[HSEsol] orthorhombic YPdAl, neutral interstitial N atom (N_i), 24-atom cell: D(E) averaged from about 0.4 eV below to about 0.4 eV above E_F = 0.362 states/eV per atom